r2SCAN run on Ba5 Bi1 Ge2 (space group I4/mcm, No. 140) finished: band centre from the valence band top (filled shells, Bi 6s) = -10.41 eV, band centre from the valence band top (filled shells, Bi 6p) = -1.96 eV